## ordered Ni2Ge0.5Si0.5 (space group P-6m2)
DFT (PBE) results
electronic density of states near the Fermi level (within about 0.2 eV): 0.597 states/eV per atom

## W2CoPt (space group Pmm2), under an applied pressure of 2 GPa
DFT (PBEsol) results
electronic density of states near the Fermi level (within about 0.2 eV): 0.560 states/eV per atom
mean Fermi velocity ⟨vF⟩: 4.489 10⁵ m/s

## CdSnSb2 (space group P3m1), under an applied pressure of 3 GPa
DFT (PBE) results
electronic density of states near the Fermi level (within about 0.2 eV): 0.256 states/eV per atom
mean Fermi velocity ⟨vF⟩: 3.461 10⁵ m/s

## SnTiC2 (space group R-3m)
SCAN results
electronic density of states near the Fermi level (within about 0.2 eV): 0.169 states/eV per atom
mean Fermi velocity ⟨vF⟩: 5.046 10⁵ m/s

## ordered Sn1.5Si0.5C (space group P3m1), -2.4% equibiaxial strain in (0001)
r²SCAN+rVV10 results
electronic density of states near the Fermi level (within about 0.2 eV): 0.240 states/eV per atom
E_strain: 18.07 meV per atom
mean in-plane stress (negative in compression): -6.789 GPa

## NiCuAl2 (space group P3m1)
SCAN results
electronic density of states near the Fermi level (within about 0.2 eV): 0.396 states/eV per atom
mean Fermi velocity ⟨vF⟩: 5.822 10⁵ m/s

## MgAuP (space group P-62m), fixed MgAgP cell
DFT (PBE) results
electronic density of states near the Fermi level (within about 0.2 eV): 0.150 states/eV per atom

## SnReS2Se2 (space group Cm)
r2SCAN meta-GGA results
electronic density of states near the Fermi level (within about 0.2 eV): 0.338 states/eV per atom
spin polarisation in the vicinity of the Fermi level: 25.34 %
largest on-site spin moment: 0.900 μ_B

## Y3Ag2HgMg3 (space group Amm2)
WC results
electronic density of states near the Fermi level (within about 0.2 eV): 1.027 states/eV per atom

## Cu2PbP2Cl2 (space group Fmm2)
TPSS results
electronic density of states near the Fermi level (within about 0.2 eV): 0.329 states/eV per atom

## Au (space group Fm-3m)
WC results
electronic density of states near the Fermi level (within about 0.2 eV): 0.288 states/eV per atom
mean Fermi velocity ⟨vF⟩: 13.26 10⁵ m/s
intraband plasma frequency ωp (isotropic average): 8.870 eV
orientationally averaged ρλ figure of merit: 8.431 10⁻¹⁶ Ω m²
experimental value: plasma energy = 8.6 eV (Drude model)

## CoRhAsBi (space group P3m1)
SCAN results
electronic density of states near the Fermi level (within about 0.2 eV): 0.665 states/eV per atom
mean Fermi velocity ⟨vF⟩: 4.780 10⁵ m/s